First-principles data

Task: estimate the DFT-LDA result for PdCoMnV in Pmmm, no. 47 (remark: doubtful).
Answer: mean atomic volume 11.6 Å³ per atom

Task: estimate the GGA-PBEsol result for V5Se2S2 in C2/m, no. 12 (+2.4% (001) biaxial strain).
Answer: mean atomic volume 14.8 Å³ per atom

Task: estimate the MACE-MPA-0 (machine-learned potential) result for TiGeSe4O12 in P-1 (remark: without LO-TO splitting).
Answer: highest-frequency Γ mode without LO–TO splitting 790 cm-1

Task: estimate the r2SCAN+D3(BJ) result for La2GeBr2 in R-3m, no. 166 (constrained to the La2SnBr2 lattice).
Answer: calculated E_g 0.87 eV

Task: estimate the GGA-PBEsol result for AgRa2ReO6 in Fm-3m.
Answer: Poisson's ratio (Voigt–Reuss–Hill average) 0.376, polycrystalline longitudinal sound velocity 3.910 km/s, aggregate shear-wave velocity V_S 1.743 km/s and Debye temperature from elastic constants 236.1 K

Q: What does HSE give for MgZn3S2Te2 in R3m (on the lattice of CdZn3S2Te2)?
A: The calculated E_g is 1.39 eV.

Q: What does vdW-DF-C09 give for Au3V in Pm-3m, no. 221 (constrained to the VRh3 lattice)?
A: The net magnetic moment μ is 0.85 Bohr magnetons per atom.

Task: estimate the MACE-MPA-0 (machine-learned potential) result for SnU in P63/mmc, no. 194.
Answer: shear modulus (VRH average) 31.79 GPa, Young's modulus (Voigt–Reuss–Hill average) 84.09 GPa, Poisson's ratio (Voigt–Reuss–Hill average) 0.323, polycrystalline longitudinal sound velocity 3.472 km/s, aggregate shear-wave velocity V_S 1.776 km/s and Debye temperature from elastic constants 191.9 K